We ran PBEsol ΔSCF on r2SCAN geometries on a Hf atom (bonded to 6 O at 2.02 to 2.71 Å and 1 N at 2.14 Å; bonded to the added N; 3.0 Å into the orthorhombic Hf0.5Zr0.5O2 from the electrode's outer plane that the polarization points away from) at N on O's site (1.3 Å outside the electrode's outer plane that the polarization points away from) in a stack of metal–insulator–metal stack of o-Hf₀.₅Zr₀.₅O₂ and two W(001) contacts, enriched in oxygen by 6.0 atoms per nm² (remark: atoms' shifts narrowly missed their lab check; one small model of the interface; the stack has a lower, rebuilt form; the oxide's binding energies are probably too high) and found that its Hf 4f binding energy relative to gas-phase HfF₄ (solid referenced to the Fermi level, gas to the vacuum level) is -8.90 eV.
We ran binary-encounter-Bethe (BEB) theory on Hartree-Fock orbitals with an ωB97M-V threshold on gaseous In(OEt)3 (name: triethoxoindium) (remark: not checked against measurements) and found that its Maxwellian-averaged ionization rate coefficient at an electron temperature of 2 eV is 5.3e-16 m³/s.
When an O atom (bonded to 3 In and 1 Zn; 2.83 Å from the defect) at an O vacancy (charge 0; the missing O was bonded to 2 In, 1 Ga and 1 Zn; nearest metals Zn at 1.7 Å, Ga at 1.7 Å, In at 2.4 Å, In at 2.4 Å and Ga at 3.3 Å) in amorphous In-Ga-Zn oxide (In:Ga:Zn = 4:1:1) is calculated with DFT (r2SCAN) (remark: such values missed their lab check; a learned potential made the glass), the nuclear quadrupole coupling constant C_Q of ¹⁷O is 4.14 MHz and the asymmetry parameter of the nuclear quadrupole interaction is 0.24.
We ran DFT (r2SCAN) on an O atom (bonded to 2 In and 1 Ga; 2.80 Å from the defect) at interstitial H (charge -1; as H on metal; nearest metals Ga at 1.5 Å, Ga at 2.8 Å, Ga at 3.0 Å, Ga at 3.3 Å and In at 3.4 Å) in a-In-Ga-O (cation ratio In:Ga = 1:2) (remark: not checked against measurements; a learned potential made the glass; usually not the lowest form at this charge; without the cell's charged background, about 0.2 eV higher per unit of positive charge; with the core hole its sign may differ) and found that its initial-state O 1s core-level binding energy shift relative to the O average in the defect-free film is -0.56 eV and its initial-state O 1s core-level shift (CLS) from the same atom's binding energy in the pristine structure is -0.35 eV.
When P42/nmc-phase ZrO₂ whose cation sites are 6.25% Sc and whose anion sites are 3.12% Cl (zero pressure, one Zr₃₀Sc₂O₆₂Cl₂ SQS) is calculated with DFT (PBEsol) (remark: not checked against measurements; the tetragonal cell is distorted, and is tetragonal only on average), the average high-frequency dielectric constant ε∞ is 5.54.
We ran RPBE on r2SCAN geometries on Sb migration by the vacancy mechanism in V2N in P-31m (on V's site, paired with a vacancy of V) (remark: the same calculation in r2SCAN missed its lab check) and found that its Q at fixed vacancy concentration is 1.94 eV.
We ran ωB97M-V/C-PCM//B3LYP-D4 on the Si-Si bond-breaking attack of OH⁻(aq) on the SiH₂(SiH₃)-SiH₃ cluster model of silicon (plus 4 explicit H2O, etchant conc. 1 M, proceeding associatively) (remark: this method missed its lab check; the change with temperature is unreliable) and found that its log10 of the per-bond transition state theory rate in s⁻¹ at 80 °C in 1 M etchant is 4.3.
We ran r2SCAN+rVV10 on a metal-ferroelectric-metal stack of (111)-oriented Pca2_1 Hf₀.₅Zr₀.₅O₂ and Pt(111) electrodes at zero bias (6 cation planes thick, ordered alloy, fcc Pt strained to fit the film, abrupt single-domain model, polarization counted from cubic fluorite, polarized from bottom to top, with one O vacancy just under cation plane 2 from the bottom (by its place in the cubic fluorite), on a site that is threefold in the bulk, one per 45 Å², neutral cell) (remark: not checked against measurements; an electrode reconstructed; includes a local reversal of the film's polarization; the defect may be spread over several sites; includes a slide or shear of the stack) and found that its E_f(vacancy) (vs. O₂ at 0 K, uncorrected) is 4.00 eV.
When a Zn atom (neighbours O at 1.90, 1.96, 1.98 and 1.98 Å; nearest metal In at 3.06 Å; 2.43 Å from the defect) at interstitial H (charge +1; as a hydroxyl; nearest metals Zn at 2.4 Å, Zn at 2.4 Å, In at 2.6 Å, Ga at 2.7 Å and In at 2.9 Å) in amorphous In-Ga-Zn-O (In:Ga:Zn = 5:1:6) is calculated with DFT (r2SCAN) (remark: not checked against measurements; a learned potential made the glass; without the cell's charged background, about 0.2 eV higher per unit of positive charge; with the core hole its sign may differ), the initial-state Zn 1s core-level binding energy shift relative to the Zn average in the defect-free film is 0.34 eV and the initial-state Zn 1s core-level shift (CLS) from the same atom's binding energy in the pristine structure is 0.85 eV.
When a Si dangling bond back-bonded to three Si atoms near the SiO₂/Si(001) interface (0.7 Å into the Si from interface 2, total charge +1, reaction: Si-H → bare Si + H in a nearby bond) is calculated with r2SCAN + transition-state theory with a kT/h prefactor (remark: one path at one site in one model; the products have a lower arrangement; the same calculation in HSE06 missed its lab check), the log10 of the reverse-reaction rate per second with zero-point vibrational energy correction, 125 °C is 10.1 and the log10 of the reverse-reaction rate per second with zero-point vibrational energy correction, 400 °C is 11.5.
We ran RPBE//rev-vdW-DF2 on Si₂H₆* + F* → SiH₃SiH₂* + HF* over Ru(0001) at an F precoverage of 11.8 per nm² (supercell area of 1.02 nm²) (remark: it may split as it lands; only an estimate, as no saddle converged) and found that its activation energy relative to the separately adsorbed reactants is 1.18 eV.
We ran r2SCAN+rVV10 on rev-vdW-DF2 geometries on an ordered monolayer of the alkyne C8H6 (Si-H* + R-C≡CH → Si-CH=CHR*, R = phenyl) on Si(110) with every atop Si site capped by one H atom (remark: not checked against measurements; a small difference, which magnifies errors) and found that its reaction energy per additional molecule as coverage goes from 3.19 to 4.79 nm⁻² (negative if favourable) is -2.7 eV.
When the reactant complex (RC) of the protolysis Ta(OH)₂F₃(g) + H₂O(g) → Ta(OH)₃F₂(g) + HF(g) (S = 0) is calculated with ωB97M-V//ωB97X-D3(BJ) (remark: not checked against measurements), the relative enthalpy ΔH at 298 K (isolated reactants taken as zero) is -72.0 kJ/mol.
When thermal-mode ALD of Mo₅Si₃, step 1 MoF₅, step 2 SiH₂I₂, on the Si-terminated Mo₅Si₃(110) growth surface (doses: 10 Pa for 2 s then 100 Pa for 10 s, with 5 s purges) is calculated with a mean-field microkinetic model on r2SCAN+rVV10//rev-vdW-DF2 (worse than guessing on published processes) (remark: this model missed its lab check; growth from the precursor alone may be false; some by-products' volatility is assumed; saturation is unsure, as dense layers rebuild the surface; no growth of Mo5Si3; that may be false, as this functional puts deposition too far uphill), the net growth per cycle (GPC) of Mo at 100 °C is 0.00 atoms/nm² and the net growth per cycle (GPC) of Si at 100 °C is 0.00 atoms/nm².
We ran r2SCAN on r2SCAN+rVV10 geometries on a surface O atom (bonded to H and 2 Zr; donating an H bond to I; 0.1 Å above the adsorbate-free surface's top heavy atom) beside reacted HI (split into I (on Zr) and H (on O)) on clean (1̄11)-oriented monoclinic ZrO₂ surface (areal coverage of 0.75 per square nanometer) (remark: other products may be lower) and found that its O Bader charge (ground state) is -1.32 e and its Bader charge on O in the core-hole state, including the charge of the hole is -0.84 e.
When polar orthorhombic (Pca21) HfO2 with Sc on 12.5% of the cation sites and compensating vacancies on 3.12% of the O sites ((001) film at +2% biaxial strain, one quasi-random Hf28Sc4O62 cell, uniform polarization reversal through the tetragonal structure) is calculated with DFT (LDA) (remark: the same calculation in r2SCAN+rVV10 missed its lab check; the tetragonal structure is distorted; real films switch at far lower fields), the ideal coercive field from the steepest point of the switching energy profile, forward is 27.5 MV/cm and the intrinsic coercive field from the maximum slope of the switching path, backward is 11.4 MV/cm.
When an O atom (in C5H7O2; bonded to C, and to Ga of the surface; accepting an H bond from O) of reacted acetylacetone (enol) (split into C5H7O2 (on Ga) and H (on O)) on hydroxylated β-Ga2O3(010), with 5.8 terminal OH and 5.8 bridging OH per nm² (coverage 0.73 per nm²) is calculated with r2SCAN ΔSCF on r2SCAN+rVV10 geometries (remark: its lab check passed, but had no case like this; other products may be lower), the BE(O 1s) relative to E_vac of the surface prior to adsorption (single-line experimental calibration) is 536.61 eV, the O 1s chemical shift referenced to the substrate's own O 1s line is 0.87 eV, the initial-state part of BE(O 1s) − BE(substrate O 1s) is 0.39 eV and the O 1s final-state shift vs. the substrate line is 0.48 eV.
We ran DFT (r2SCAN) on an O atom (neighbours Zn at 1.98 Å (which has 4 O), In at 2.05 Å (4 O), In at 2.22 Å (6 O); 2.28 Å from the defect) at an O vacancy (charge +2; the missing O was bonded to 3 In and 1 Zn; nearest metals Zn at 2.1 Å, In at 2.2 Å, In at 2.4 Å, In at 2.6 Å and In at 3.5 Å) in amorphous In-Ga-Zn oxide (In:Ga:Zn = 2:1:3) (remark: such values missed their lab check; a learned potential made the glass; includes a lasting rearrangement of the glass) and found that its nuclear quadrupole coupling constant C_Q of ¹⁷O is 3.25 MHz and its asymmetry parameter of the nuclear quadrupole interaction is 0.42.
When C at the O position in hexagonal lanthana (total magnetization (μB): 1 for q = +1, 2 for q = 0, metastable minimum for q = 0) is calculated with hybrid DFT (HSE06) (remark: one charge is never the lowest (negative U); the host also self-traps holes; such energies were too low in their lab check), the Eem for hole capture at q = 0 (vertical, if radiative) is 3.27 eV.
When a W–N defect pair (W_In–N_O) in c-indium(III) oxide (lowest-energy structure taken separately for each charge) is calculated with DD-r2SCAN (remark: the pair may not be bound; not checked against measurements), the defect relaxation volume in charge state +4 at EF = E_VBM is 8.0 Å3, the relaxation volume at charge +4, Fermi level at the bottom of the conduction band is 30.8 Å3, the lowest (most negative or least positive) strain derivative of the formation energy among defect orientations, (001) biaxial tension, charge state +4, Fermi level at the valence band maximum is -137 meV/%, the largest (most positive) strain derivative of the formation energy among defect orientations, (001) biaxial tension, charge state +4, Fermi level at the valence band maximum is -58 meV/%, the rate of change of the formation energy with uniaxial-stress tensile strain along [110], q = +4, Fermi energy at the valence band edge, lowest value over orientations is -62 meV/% and the maximum strain derivative of the defect formation energy over orientations, uniaxial tension along [110], charge state +4, Fermi level at the VBM is 10 meV/%.
We ran HSE06-D3(BJ)//r2SCAN+rVV10 on the reaction O-SbCl2* + H2O + H2O → O-SbCl(OH)* + HCl + H2O (co-reactant's ligand exchange; following O-H* + SbCl3 → O-SbCl2* + HCl; the grafted Sb is bonded to one O of the surface) on α-cristobalite SiO₂(101) terminated by 4.9 non-geminal single silanol groups per nm² (1.63 nm² supercell) (remark: r2SCAN+rVV10 missed its lab check on barriers; the saddle may be that of another motion) and found that its activation barrier from the adsorbed state is 0.71 eV, its transition-state energy relative to the separated reactants is -0.54 eV, its barrier for the back reaction out of an intermediate is 0.47 eV and its overall reaction barrier, maximum energy rise from any state to a subsequent state, including product desorption is 1.88 eV.
We ran rev-vdW-DF2 on Mo in place of one Ta atom 0.9 Å below the N-terminated ε-TaN(10-11) surface (remark: this method missed its lab check on pure metals) and found that its E_sub (Mo replacing Ta, solid Mo and Ta as references) is 1.20 eV and its segregation energy relative to the equivalent site 3.3 Å below the surface (negative if this site is favored) is -0.03 eV.
We ran ωB97M-V//ωB97X-D3(BJ) on gaseous Pt(NH2) (name: amidoplatinum) (remark: not checked against measurements) and found that its AIE is 8.27 eV.
When Mg substituting for Al at the coincidence interface of Al-terminated θ-CuAl2(001) with TiN(001) (one solute atom per 0.72 nm², matched at 1:4 surface cells, rotated by 0°, TiN strained by 0.3% and 0.3%) is calculated with DFT (r2SCAN) (remark: not checked against measurements; an idealized interface, with no sites tried inside the TiN), the FS segregation energy on the TiN side of the fracture with respect to substitutional solute in bulk CuAl₂ (negative favors segregation) is 1.76 eV.